PET-MAD-S 1.6+D3(BJ) (machine-learned potential) gives ScAlN2 (space group P4/mmm) (-1.5% biaxial strain in the (100) plane) a strain energy of 8.006 meV/atom and a half-trace of the in-plane stress tensor (compression negative) of -8.896 GPa.
PBE predicts that WVO4 (space group Cmmm, orthorhombic) (spins alternating (001) planes) has a mean atomic volume of 10.7 Å^3/atom.
r2SCAN predicts that VGeSi (space group Fdd2, orthorhombic) has an a of 4.639 Å, a lattice parameter b of 8.482 Å, a lattice parameter c of 8.227 Å, a D_calc of 6.223 g/cm³, a ⟨dNN⟩ of 2.500 Å and a minimum distance from Ge to its nearest neighbors of 2.490 Å.
When unstrained AgAlTe2 (chalcopyrite, I-42d) is measured, the band gap is 2.2 eV. r2SCAN gives chalcopyrite silver aluminum telluride (+3% uniaxial strain along [100]) a calculated band gap of 1.65 eV.